Calculated properties

Crystal & System & Theory & Center-to-ligand d$_{min}$(W–O) [Å] & Longest center-to-ligand W–O distance [Å] & Distance from central W to ligand Br [Å] & ∠Br–W–Br [°] & Smallest Br–W–O bond angle [°] & ∠(Br–W–O)_max [°] \\
\hline
gaseous WO2Br2⁺ & doublet, cation of: dibromodioxotungsten & ωB97X-D3(BJ) & 1.671 & 1.819 & 2.323 & 113 & 110 & 111 \\